Computed values

PBEsol on r²SCAN geometries gives W monovacancy in a-WSi2 (mean over sites) (remark: not checked against measurements; a learned potential made the glass; sites were chosen for an easy hop of the host's atom) a vacancy hopping barrier through exchange with a neighbouring W atom of 2.35 eV. r²SCAN gives W monovacancy in a-W39Si23N38 (mean over sites) (remark: not checked against measurements; a learned potential made the glass; sites were chosen for an easy hop of the host's atom) a vacancy hopping barrier through exchange with a neighbouring W atom of 1.47 eV.